DFT (r2SCAN) predicts that the barium bismuth zinc oxide Ba$_4$Bi$_3$ZnO$_{12}$ (No. 229) has a bulk elastic modulus of 122 GPa.

DFT (r2SCAN) predicts that Sr2RhF7 (P21/c) has an electron effective mass at 2° from the normal to the bc plane of 4.7 m0, an electron effective mass m$_e$* along the b direction of 11 m0 and an effective electron mass at 2° to the c direction of 28 m0.

Experiment gives Bi2InNbO7 (Fd-3m) an optical gap of 2.7 eV (powder, diffuse reflectance). DFT (r2SCAN) gives the bismuth indium niobium oxide Bi$_2$InNbO$_7$ (No. 74) a computed min. direct gap (incl. SOC) of 2.03 eV.

DFT (r2SCAN) predicts that Eu$_3$(BH$_4$)$_3$(BO$_3$) (No. 36) has an E above hull of 0.0 meV atom⁻¹, a cohesion energy of 4.16 eV atom⁻¹ and a calculated density of 3.91 g/cm3.

r2SCAN+rVV10 gives C$_5$H$_{11}$KO$_8$S (No. 4) a S quadrupolar coupling constant C$_Q$ (absolute value) of 4.82 MHz and a frequency of the uppermost S NQR line of 2.46 MHz.

DFT (r2SCAN) predicts that TaNbCrFe intermetallic (No. 99) has a C11 of 339 GPa, a C12 of 128 GPa, a C13 of 119 GPa, a C33 of 350 GPa, a C44 of 57.3 GPa and a C66 of 52.6 GPa.

DFT (r2SCAN) gives Sc6Pd5Cu (Immm) a bulk elastic modulus of 117 GPa.

DFT (r2SCAN) gives the sodium cerium erbium sulfide Na$_3$CeEr$_2$S$_6$ (No. 12) a ΔE$_f$ of -2.13 eV atom⁻¹.

DFT (r2SCAN) predicts that Na4P3 (Cmcm) has a modulus of elasticity in shear of 20.1 GPa, a modulus of elasticity of 49.5 GPa, a Poisson's ratio ν of 0.23, a calculated density of 2.02 g/cm3, a bulk modulus B of 30.2 GPa and a universal elastic anisotropy index of 0.14.

DFT (r2SCAN) gives CaLaPdPt intermetallic (No. 216) an unscreened intraband plasma energy of 5.03 eV, a lowest-energy plasmon of 10.33 eV, a solar absorptance of an opaque sample of 46 %, a luminous transmittance of a 10 nm thick film of 31 % and an average interband ε₂ between 800 and 2500 nm of 13.

r2SCAN+U gives MnNbVO6 (Cm) a Nb quadrupolar coupling constant C$_Q$ (absolute value) of 56.2 MHz, a frequency of the uppermost Nb NQR line of 9.37 MHz, a V$_{zz}$(V) of -3.84 ×10²¹ V/m², an asymmetry parameter of the electric field gradient at V of 0.83, a V quadrupolar coupling constant C$_Q$ (absolute value) of 4.83 MHz and a frequency of the uppermost V NQR line of 0.958 MHz.

DFT (r2SCAN) gives Sc$_4$Au$_2$ZnGa intermetallic (No. 166) a 3d orbital population per Sc atom (occupied states) of 1.9, a normalized first moment of the occupied Sc 3d projected density of states about E$_F$ of -2.16 eV, a 5d orbital population per Au atom (occupied states) of 9.6, a normalized first moment of the occupied Au 5d projected density of states about E$_F$ of -5.27 eV, a 3d orbital population per Zn atom (occupied states) of 9.9 and a normalized first moment of the occupied Zn 3d projected density of states about E$_F$ of -7.42 eV.